Simulation summary

| formula | space group | method | remark | result |
|---|---|---|---|---|
| BaYMg<sub>17</sub>(10-11) surface | R3m, rhombohedral | BEEF-vdW, on RPBE's structures | - | adsorption energy of OH by BEEF-vdW -1.94 eV; adsorption energy of Cl by BEEF-vdW -2.45 eV; adsorption energy of Cl less that of OH by BEEF-vdW -0.50 eV |
| Be<sub>2</sub>PbSiP<sub>4</sub>(100) surface | I-4, tetragonal | r²SCAN | - | surface energy 0.9 J/m² |
| SrEr2Se4 | P2/m | r²SCAN+rVV10 | 4f moments left out | net moment 0.0 μB per atom |
| RbMg(CO3)F | P-62m | r²SCAN | - | shear modulus 31 GPa; Young's modulus 82 GPa |